DFT results

| compound | symmetry | case | functional | remark | ionisation energy [eV] |
|---|---|---|---|---|---|
| Ge5Si | C2/m | (001) surface, 10.2 Å film, hydrogen-capped | DFT (LDA) | - | 4.77 |
| ordered Cd0.5Zn0.5S | Pmn2_1 | (110) slab, 10.2 Å film | rev-vdW-DF2 | - | 5.95 |
| CuVO3 | Cm | (010) slab, 11.0 Å film | DFT (LDA) | - | 5.11 |
| CaAs2 | Pnma | (010) slab, 7.6 Å film | DFT-HSE06 | - | 4.27 |
| LaYO4 | Cm | (010) slab, 4.0 Å film | r²SCAN+D3(BJ) | - | 4.68 |
| wolframite-type NiMoO4 | - | (001) slab, 9.7 Å film | DFT-r2SCAN | not the ground state | 6.82 |
| SrO | - | (10-11) surface slab, about 15 Å thick, with S for the outermost O | HSE12 | - | 7.33 |
| BaLaNO | Pca2_1 | (100) slab, 11.1 Å film | DFT-r2SCAN | - | 2.03 |
| Ba2PdPH | P2_1/m | (010) slab, 8.8 Å film | MS2 | - | 2.58 |
| NaFeO6I | P312 | (11-20) slab, 7.5 Å film | HISS | doubtful | 8.99 |
| AlNbO4 | P2/c | (001) surface, 7.3 Å film | DFT-r2SCAN | - | 6.88 |
| Ba2Hf3O8 | C2/m | (110) slab, 17.1 Å film | TM | - | 4.89 |